AuCoO2 [R-3m], neutral O vacancy, 28-atom cell | GW (G0W0 from r2SCAN) | theoretical widest gap near the Fermi level: 1.095 eV | theoretical gap between filled and empty levels: 1.095 eV
NaSrVF6 [P312], H_{i}^{×} center, 27-atom cell | PBE0 (remark: doubtful) | theoretical widest gap near the Fermi level: 2.832 eV
Ba3MnGe2O8 [P-3m1] | DFT-PBEsol | theoretical widest gap near the Fermi level: 1.663 eV | theoretical gap between filled and empty levels: 1.663 eV
In8PAs7 [R3m], Zn substituting for In (site 8 of 8), 4.17% Zn | DFT-HSE06 (remark: doubtful: the cell isn't fully relaxed) | theoretical widest gap near the Fermi level: 0.447 eV | theoretical gap between filled and empty levels: 0.000 eV
Sb2Se2Te [R3m], Ta_{Sb} center (next to 6 Se), 1 in 14 | DFT-HSE06 | theoretical widest gap near the Fermi level: 0.664 eV | theoretical gap between filled and empty levels: 0.000 eV
Tl2MnCl2Br4 [I4/mmm] | DFT-PBEsol | theoretical widest gap near the Fermi level: 0.480 eV | theoretical gap between filled and empty levels: 0.480 eV
LiCO2 [P2_1/c], V_{O}^{×} center (site 1 of 2), 32-atom cell | DD-PBE0 (remark: doubtful) | theoretical widest gap near the Fermi level: 5.494 eV
CrSCl [Pmmn], S_{i}^{×} center, 24-atom cell | sX-LDA | theoretical widest gap near the Fermi level: 1.111 eV | theoretical gap between filled and empty levels: 1.111 eV | net spin moment of the cell: 24 μB | largest spin moment on one atom: 3.452 μB